Simulation summary

- the aqueous cleavage of the Si-F bond of Si(OH)3-F by OH⁻, no further explicit waters, etchant at 1 mol/L, associative path: ωB97M-V/C-PCM//B3LYP-D4 (remark: this method missed its lab check; with so few waters the barrier may be far off) Gibbs free energy barrier at 25 °C (largest rise from the reactants or any preceding minimum) 52.6 kJ/mol, decadic logarithm of the Eyring–Polanyi rate per bond in s⁻¹ at 25 °C with etchant at 1 mol dm⁻³ 3.6
- hydrogen interstitial defect in a-In-Al-O, In/Al = 2/1, charge -1, with H bonded to In at 1.74 Å, In at 2.44 Å, and 2.43 Å from the nearest O: r2SCAN (remark: a learned potential made the glass; this method's wavenumbers just missed their lab check) largest harmonic wavenumber of the hydrogen vibrations 1735 cm^-1, Bader charge on H -0.39 e
- amorphous InGaZnO_x (In/Ga/Zn molar ratio 5/1/3), O atom (bonded to 1 In, 1 Ga and 1 Zn; 2.67 Å from the defect) at an O vacancy holding one H (charge +1; as H on metal; the missing O was bonded to 1 In, 1 Ga and 1 Zn; nearest metals Ga at 1.7 Å, Zn at 1.8 Å, In at 2.3 Å, Zn at 3.4 Å and In at 3.5 Å): HSE06 on r2SCAN geometries (remark: such values missed their lab check; a learned potential made the glass) C_Q(¹⁷O) 4.48 MHz
- Si0.5Ge0.5(100), with OH on each dimer's Si and H on its Ge, on alternate sides of the row, etch step (*GeH)(*Si)2Si(OH) + HF(g) + H2O(g) → (*GeH)(*Si)2SiF + H2O(g) + H2O(g) (HF replacing OH, with H2O as the proton's relay), at the Si that starts bonded to O at 1.66, Si at 2.35, Si at 2.36 and Ge at 2.47 Å, whose 1.66 Å bond breaks, 1.22 nm² cell: RPBE//r2SCAN+rVV10 (remark: not checked against measurements; one random arrangement of the alloy) pre-reaction coadsorption energy of the two molecules (negative values indicate binding) -0.59 eV, energy of reaction for infinitely separated reactants and products -0.44 eV, relative energy of the adsorbed product state (separated reactants = 0) -0.52 eV, total desorption energy of the two gaseous products 0.07 eV
- clean GaAs(110) with its in-plane lattice constants changed by −3.0%, reaction PH3(g) → PH2* + H* (dissociative adsorption; PH2 goes to the Ga atom and H to the As atom) at two bonded surface atoms (bare Ga and bare As), 1.27 nm² cell: ωB97M-V//r2SCAN+rVV10 (remark: not checked against measurements) E_ads before reaction (negative = bound) -0.76 eV, ΔE_rxn from the separated reactants to the product -0.45 eV
- baddeleyite (ZrO₂), Al on the Zr site paired with C on the O site, in its lowest form at each charge: HSE06 (remark: the supercell may bias an open shell's anisotropy; not checked against measurements) (+2/+1) charge transition level above the VBM at -1.5% hydrostatic volume change 3.259 eV, (+2/+1) charge transition level above the VBM at +1.5% hydrostatic volume change 3.334 eV, (+2/+1) charge transition level above the VBM at -2% biaxial strain in the (001) plane 3.368 eV, (+2/+1) charge transition level above the VBM at +2% biaxial strain in the (001) plane 3.271 eV, ε(+2/+1) − E_VBM under [100] uniaxial stress at -1% strain 3.330 eV, ε(+2/+1) − E_VBM under [100] uniaxial stress at +1% strain 3.254 eV
- adsorbate-free amorphous InGaZnO₄, reaction TiCl4 → TiCl3* + Cl* (dissociative adsorption), 1.16 nm² cell: r2SCAN+rVV10 (remark: one patch of a glass that a learned potential made) Δμ (outward, per cell), adsorbed products minus pre-step surface -0.27 e Å
- hydroxylated α-cristobalite SiO₂(101) (single silanols, 4.9 OH/nm²), band of the bend of OH bonded to Si (mixed with the Si-O stretch of OH bonded to Si; motion of the slab's own bonds; the 2nd highest in wavenumber of 3 such; one mode per cell) at the reacting site after the step Hf-O-H* + ZnEt2 → Hf-O-ZnEt* + C2H6 (earlier: HfCl4 binds at O-H and loses Cl as HCl, then H2O replaces the grafted group's Cl with OH, releasing HCl (three times)), 1.6 nm² cell: r2SCAN+rVV10 (remark: not checked against measurements; the product may have lower forms) IR band intensity per simulation cell (electric field along the surface normal) 0.0 km/mol
- monoclinic Ga₂O₃, Hf on the Ga site paired with the Ga vacancy, on the Ga site with 4 O neighbours at a mean 1.84 Å and the Ga site with 4 O neighbours at a mean 1.84 Å, net spin 2 μB at charge 0 and 1 μB at charge -1: r2SCAN (remark: it has rearranged away from the named sites; one charge is never the lowest (negative U); such energies were too low in their lab check) vertical optical emission energy, conduction band to defect, charge 0 before capture 1.16 eV
- substitutional N on the O site in amorphous Ga-Zn-O (Ga:Zn = 5:1), at an O site originally bonded to Ga at 1.84 Å, Ga at 1.88 Å, Ga at 1.90 Å, Fermi level at the conduction band minimum, against ½N2 and ½O2: DD-PBE0 (remark: a learned potential made the glass; not checked against measurements, and a related check on crystals missed; one site in one model) E_form, charge state +1 7.10 eV, E_form, charge state -1 2.55 eV
- amorphous In-Zn oxide (In:Zn = 2:1), O atom (of a hydroxyl; neighbours Zn at 2.05 Å (which has 5 O), In at 2.20 Å (6 O); H at 0.969 Å; 0.97 Å from the defect) at interstitial H (charge +1; as a hydroxyl; nearest metals Zn at 2.4 Å, In at 2.6 Å, In at 2.8 Å, In at 2.8 Å and In at 3.4 Å): r2SCAN with half a core hole (remark: such values missed their lab check; a learned potential made the glass; includes a lasting rearrangement of the glass) defect-induced shift of the same atom's O K-edge onset 1.73 eV, change in oxygen K-edge X-ray absorption centroid energy from that of the same atom without the defect 1.59 eV
- hafnon (HfSiO₄), P on the Si site paired with the Hf vacancy, charge -3, C2v symmetry, local vibrational mode: the highest of 2: PBEsol at r2SCAN's lattice (remark: its lab check passed, but had no case like this) harmonic vibrational wavenumber 1188 cm^-1
- carbon-doped oxide (SiCOH) with one CH3 per Si (amorphous Si₂₂C₂₂O₃₃H₆₆ model), reaction Si-CH3 + CH3OH → Si-OCH3 + CH4 of one molecule with one Si-CH3 bond, at one 1.86 Å bond picked as typical, with the attacked Si bonded to 2 O and 2 C, and the leaving C to 3 H and 1 Si at angles of 110°, 111° and 112° to the bond: rev-vdW-DF2 on r2SCAN+rVV10 geometries (remark: barely checked against measurements; the glass is a bond-switching model; probably about 0.2 eV too low, to judge by coupled cluster on molecules) relative TS energy ΔETS (w.r.t. the gas-phase reactant and guest-free glass) 1.92 eV, barrier to reaction from the molecule's energetically most favourable state beside the bond 2.16 eV
- interstitially incorporated Ir in amorphous Ta₂O₅, charge +3, Fermi level at mid-gap, mean over cells' lowest sites: DD-PBE0 on r2SCAN geometries (remark: not checked against measurements; a learned potential made the glass) formation energy with μ_Ir set to the energy of an isolated Ir atom -5.05 eV
- oxygen vacancy in amorphous Al–Sn–Zn–O (Al:Sn:Zn = 1:2:4): r2SCAN (remark: a learned potential made the glass; not checked against measurements; the RPA puts such levels lower in energy) spread (1σ) of the +2/0 defect transition level over sites 0.31 eV, std. dev. of ε(+2/0) across sites, each charge state taken after any hop to lower energy 0.26 eV, site-to-site spread (SD) of the +2/0 CTL, both charge states held at one site 0.33 eV
- a-HfAl₂O₅, reaction Hf-O + H2 → Hf-H + H-O of one molecule with one Hf-O bond, at one 2.11 Å bond picked as typical, with the attacked Hf bonded to 8 O, and the leaving O to 2 Al and 1 Hf at angles of 106° and 113° to the bond: rev-vdW-DF2 on r2SCAN+rVV10 geometries (remark: barely checked against measurements; a learned potential made the glass; other bonds change too; probably about 0.2 eV too low, to judge by coupled cluster on molecules; the search is unsure in glasses with a metal; the attacked bond doesn't fully break) relative TS energy ΔETS (w.r.t. the gas-phase reactant and guest-free glass) 2.57 eV, barrier to reaction from the molecule's energetically most favourable state beside the bond 0.94 eV
- one Na atom on free-standing monolayer 1H-MoSe2 with one Se vacancy in the upper face, where it lands from above: r2SCAN+rVV10 nearest-neighbor Na–Se distance 3.25 Å
- bare (10-10) face of GaN, C atom (bonded to H, 2 C and Mg; one of 4 alike) of intact adsorbed MgCp2, coverage 1.01 per nm²: HSE06 ΔSCF on r2SCAN+rVV10 geometries (remark: not checked against measurements; partly dissociated, with a bond stretched by over 18%) ΔBE(C 1s) vs. C bonded to H, 2 C and Mg in MgCp2(g) -0.28 eV
- reactant complex of the gas-phase abstraction Ru(cymene)(tmm) + F → Ru(cyclo[C(CH(CH3)2)CHCHC(CH2)CHCH])(tmm) + HF, doublet; cymene: p-cymene, tmm: trimethylenemethane: ωB97X-D3(BJ) C–H distance (bond broken in the reaction) 1.10 Å, Mayer bond order of the C–H bond broken in the reaction 0.94, r(F–H) for the bond made in the reaction 2.43 Å, Mayer bond order for the fluorine–hydrogen bond established in the course of the reaction 0.02
- amorphous Ga-Zn oxide (Ga:Zn = 1:2), Ga atom (neighbours O at 1.80, 1.86 and 1.89 Å; H at 1.61 Å; nearest metal Zn at 2.52 Å; 1.61 Å from the defect) at an O vacancy holding one H (charge +1; as H on metal; the missing O was bonded to 2 Ga and 1 Zn; nearest metals Ga at 2.1 Å, Zn at 2.3 Å, Ga at 2.4 Å, Ga at 3.0 Å and Zn at 3.2 Å): r2SCAN (remark: such values missed their lab check; a learned potential made the glass; includes a lasting rearrangement of the glass) NQCC C_Q for Ga-71 19.6 MHz, asymmetry parameter of the nuclear quadrupole interaction 0.67
- gaseous Al2(C4H11OSi)2(CH2SiMe3)4 in the saturated vapor over solid Al2(C4H11OSi)2(CH2SiMe3)4 (C4H11OSi has SMILES C[Si](C)(C)C[O-], CH2SiMe3 has SMILES C[Si](C)(C)[CH2-]), molecular crystal, space group P-1, 2 formula units per primitive cell, hypothetical packing copied from the Ga analogue: PBE0-D4//rev-vdW-DF2 (remark: the same calculation in rev-vdW-DF2 missed its lab check on differences between like compounds; melting and decomposition are ignored; this method overstates metal-organics' vapor pressures, on average over tenfold) yi at T_sat(1 Torr) 1
- magnesium-doped HfO₂, antipolar orthorhombic phase (Pbca), 6.25% of cation sites doped, 3.12% of oxygen sites vacant as compensation, clamped to the polar phase's (001) plane at -2% biaxial strain, in its own lowest orientation, one quasi-random Hf30Mg2O62 cell: HSE06 on r2SCAN+rVV10 geometries (remark: not checked against measurements) relative energy with respect to the ferroelectric Pca2_1 film -46.0 meV per formula unit
- C in Fd-3m, substitutional Hf, charge +1, spin 1/2, about Cs symmetry, nucleus: C with 4 C at 1.48 to 1.57 Å, 3.28 Å from the atom with the most spin, mean of 2 alike: r2SCAN on HSE06 geometries (remark: in a test radical the isotropic part was over 25% off the all-electron value) ¹³C isotropic hyperfine parameter a_iso 10.7 MHz, dipolar ¹³C hyperfine coupling constant T (A∥ = a_iso + 2T) 0.66 MHz
- extra oxygen atom in an interstitial position near the boundary between Al₂O₃ (amorphous) and In₂O₃(001) (bixbyite), 0.0 Å into the amorphous Al2O3 from interface 2, bonded to 2 Al + 1 O at charge +2, bonded to 4 In at charge -2: HISS (remark: one site in one model; not converged with the cell's size; the same calculation in HSE06 missed its lab check) defect effective U parameter centered on charge state +1 -0.72 eV
- ZnO, S on the O site paired with the Zn vacancy, charge -1, spin 1/2, about Cs symmetry: DD-PBE0 on HSE06 geometries (remark: this charge is never the stable one) summed spin population Σρ(O) 0.38 electrons, summed spin population Σρ(S) 0.55 electrons, summed spin population Σρ(Zn) 0.07 electrons
- wurtzite AlN in P63mc, Si on Al's site next to interstitial N, charge +1, Cs symmetry, local vibrational mode: the highest of 2, mainly a stretch of N-N: RPBE at r2SCAN's lattice harmonic vibrational wavenumber 1305 cm^-1
- amorphous InGaZnO_x (In/Ga/Zn molar ratio 2/3/1), Zn atom (bonded to 4 O; 2.70 Å from the defect) at an O vacancy (charge +2; the missing O was bonded to 2 Ga and 1 Zn; nearest metals Ga at 2.0 Å, Zn at 2.1 Å, Zn at 2.7 Å, Ga at 3.2 Å and Ga at 3.2 Å): LAK on r2SCAN geometries (remark: such values missed their lab check; a learned potential made the glass; includes a lasting rearrangement of the glass) ⁶⁷Zn C_Q 29.7 MHz
- CH3O adsorbed on Ir(211) precovered with 1.6 hfac per nm², 1.82 nm² cell, hfac: hexafluoroacetylacetonate: RPBE//rev-vdW-DF2 (remark: the same calculation in rev-vdW-DF2 missed its lab check on clean surfaces; the clean surface's cell may differ in width) change in adsorbate binding energy from the clean surface (positive = weakened, negative = strengthened) -0.28 eV
- AlClF₂ on Al-terminated Ni₂Al₃(10-11): detailed balance with unit sticking on rev-vdW-DF2 (remark: this method missed its lab check on binding energies) common logarithm of the desorption rate coefficient k_des in s⁻¹ at 200 °C -9.6, common logarithm of the desorption rate coefficient k_des in s⁻¹ at 300 °C -5.0, common logarithm of the desorption rate coefficient k_des in s⁻¹ at 400 °C -1.8
- the reaction Co(CO)4* → Co(CO)3* + CO* on Al/Co-terminated CoAl(110) precovered with 4.4 CO per nm², 0.91 nm² cell: rev-vdW-DF2 (remark: this method missed its lab check on clean surfaces' barriers; an adsorbed state may be short-lived; it may split as it lands; no saddle, as the path falls straight to the products) top of the proposed energy profile, referenced to the adsorbed reactant 0.19 eV
- amorphous ZrO2 on amorphous Al2O3, O atom (bonded to 3 Al at 1.77 to 1.83 Å; 1.9 Å from the defect's centre; 3.2 Å into the amorphous Al2O3 from the interface) at an O vacancy (charge +2; 4.2 Å into the amorphous Al2O3 from the interface) in a stack: HSE06 ΔSCF (remark: atoms' shifts narrowly missed their lab check; one small model of the interface; includes a wider rearrangement of the stack) O 1s CLS vs. the same atom with the defect absent 0.43 eV
- cation-deficient rocksalt Zn₀.₆₇Mg₀.₃₃O with 4.17% Ti and 4.17% compensating vacancies on the cation sublattice, stress-free, one quasi-random Zn28Mg16Ti2O48 cell: HSE06 on r2SCAN+rVV10 geometries (remark: not checked against measurements) VBM relative to wurtzite, aligned at the anions 0.18 eV, conduction band edge position relative to the wurtzite conduction band edge, aligned at the anions 0.56 eV